DFT results

Q: What does RPBE on r²SCAN+rVV10 geometries give for an IrAl(001)/BaTiO₃(001)/IrAl(001) capacitor (P4mm film, Ir-terminated electrodes) under short-circuit boundary conditions (t_FE = 17 cation layers, BaO-terminated, IrAl (CsCl type) strained to the FE lattice, sharp interfaces, single domain) (remark: the same calculation in r2SCAN+rVV10 missed its lab check; the electrode is strained by up to 6.2%; carriers spilled into the film in r2SCAN+rVV10, so barriers and fields reflect a pinned band edge, not the interface; includes any change in the interface's bonding)?
A: The electron barrier change ΔΦ_n upon polarization switching (away from the electrode minus toward it) is -0.88 eV.